We ran r²SCAN+D3(BJ) on NiSe2 [P-3m1] (+2.4% biaxial strain in the (0001) plane, other dimensions held) and found that its frequency of the lowest Γ-point optical mode (negative values denote imaginary frequencies) is 129.3 cm-1.

We ran mBEEF on TiCo2Pt [P4/mmm] (-0.75% biaxial strain in the (001) plane) (remark: doubtful) and found that its electronic DOS in a window of about ±0.2 eV centered on the Fermi energy is 0.369 states/eV per atom, its Fermi-surface average of v_F is 3.899 10⁵ m/s, its electron spin polarization in an energy window around E_F is -85.14 %, its maximum atom-resolved spin moment is 1.431 μ_B, its strain-induced change in total energy is 1.810 meV per atom and its average in-plane stress (tensile positive) is -2.839 GPa.

When rhombohedral Zr2B [R3m, rhombohedral] is calculated with DFT (PBEsol) (remark: without LO-TO splitting), the highest Γ-point phonon frequency is 766 cm-1.

When Nb2PtS4Se2 [P3m1] is calculated with r²SCAN+D3(BJ), the volume per atom is 20 Å^3/atom.

We ran DFT (PBEsol) on tetragonal Al5MoTi2 [I4/mmm, tetragonal] and found that its stiffness matrix element C33 is 173.7 GPa, its stiffness matrix element C44 is 113.0 GPa and its Poisson's ratio (Voigt–Reuss–Hill average) is 0.304.

When orthorhombic Al2GaN3 [Immm, orthorhombic] (+1.5% biaxial strain in (010), no Poisson relaxation) is calculated with MACE-MPA-0 (machine-learned potential), the strain-induced change in total energy is 5.934 meV per atom and the average in-plane stress (tensile positive) is 6.865 GPa.

When rhombohedral SnIn2CaO6 [R3, rhombohedral] (at 9 gigapascals) is calculated with HISS, the frequency of the lowest Γ-point optical mode (negative values denote imaginary frequencies) is 149.0 cm-1.

We ran DFT (PBEsol) on ZrIrCoAl [F-43m] and found that its frequency of the lowest Γ-point optical mode (negative values denote imaginary frequencies) is 164.1 cm-1.